Calculated properties

crystal	symmetry	method	mean atomic volume [Å3/atom]
monoclinic AgAuCl2	C2/m, no. 12	r²SCAN+rVV10	24.7
hexagonal Na2YCuSe3	P6_3/mmc, no. 194	HSE06	23.9